DFT results

When interstitially incorporated O close to where an amorphous Al2O3 film meets bixbyite-phase In2O3(001) (7.5 Å into the bixbyite In2O3 from interface 1, bonded to 1 In + 2 O at charge +2, bonded to 4 In at charge -2) is calculated with HSE06 (remark: one site in one model; a metastable level; the defect moves or rebonds away from this site; its depth differs with its charge; this method missed its lab check; includes rebonding), the vertical level above valence band of bixbyite In2O3 (charge -1 to -2) is 3.39 eV, the relaxation energy after the vertical transition (charge -1 to -2) is 1.43 eV, the vertical level above valence band of bixbyite In2O3 (charge -2 to -1) is 0.94 eV, the relaxation energy after the vertical transition (charge -2 to -1) is 1.03 eV and the mass-weighted displacement ΔQ between the charge states (-1/-2) is 4.1 amu^½ Å.